DFT results

With optB88-vdW, we obtain for PdAu3In (C2/c) a density of states N(E) averaged over approximately E_F ± 0.4 eV of 0.285 states/eV per atom. With DFT-r2SCAN, we obtain for cubic Rh2NiGe (No. 225) a density of states N(E) averaged over approximately E_F ± 0.4 eV of 0.881 states/eV per atom, a degree of spin polarisation around E_F of -65.75 % and a largest local spin magnetic moment μ_spin of 0.833 μ_B.